DFT results

r2SCAN on HSE06 geometries run on monoclinic HfO2 (P21/c), Ca on Hf's site next to N on O's site, charge +2, spin 1/2, on the O site with 3 Hf at a mean 2.08 Å, about C1 symmetry, nucleus: Ca with 6 O at 2.11 to 2.32 Å and 1 N at 2.49 Å, part of the defect, 2.49 Å from the atom with the most spin finished: CQ(⁴³Ca) = -6.57 MHz, local spin population from Voronoi analysis = 0.001 electrons